Simulation summary

- BN (space group F-43m), Be on B's site next to C on B's site, charge 0, Cs symmetry, atom: the defect's C, with 4 N as neighbours: HSE06 at r²SCAN's lattice highest local vibrational mode (LVM) frequency with only this atom allowed to move 1017 cm-1
- 4H-SiC (space group P63mc), C on Si's site next to Ga on Si's site, 4H polytype, charge 0, Cs symmetry, atom: the defect's C, with 4 C as neighbours: DFT (r2SCAN) highest local vibrational mode (LVM) frequency with only this atom allowed to move 727 cm-1, Einstein-oscillator wavenumber ν̃_E for one atom vibrating along its second-stiffest axis in an otherwise rigid lattice 671 cm-1, ν̃_E (softest axis, all other atoms fixed) 623 cm-1
- alpha-Al₂O₃, complex formed by La substituting for Al and C substituting for Al, charge -2, C1 symmetry, atom: the defect's C, with 2 O, 1 Al and 1 La as neighbours: DFT (r2SCAN) highest local vibrational mode (LVM) frequency with only this atom allowed to move 858 cm-1, Einstein-oscillator wavenumber ν̃_E for one atom vibrating along its second-stiffest axis in an otherwise rigid lattice 756 cm-1, ν̃_E (softest axis, all other atoms fixed) 566 cm-1
- ZB InP, complex formed by the H interstitial and S substituting for P, charge 0, C3v symmetry, atom: the defect's H, with 1 In as neighbours: DFT (r2SCAN) (remark: the structure may be metastable in r2SCAN) highest local vibrational mode (LVM) frequency with only this atom allowed to move 1331 cm-1, Einstein-oscillator wavenumber ν̃_E for one atom vibrating along its second-stiffest axis in an otherwise rigid lattice 697 cm-1, ν̃_E (softest axis, all other atoms fixed) 694 cm-1
- ordered Hf₀.₅Zr₀.₅O₂ (space group Pc, No. 7), complex formed by N substituting for O and Al substituting for Hf, polar orthorhombic phase, Hf and Zr in alternate (001) planes, charge +1, at a 3-fold site of O, C1 symmetry, atom: the defect's N, with 1 O, 1 Al and 1 Zr as neighbours: DFT (r2SCAN) highest local vibrational mode (LVM) frequency with only this atom allowed to move 682 cm-1, Einstein-oscillator wavenumber ν̃_E for one atom vibrating along its second-stiffest axis in an otherwise rigid lattice 601 cm-1, ν̃_E (softest axis, all other atoms fixed) 382 cm-1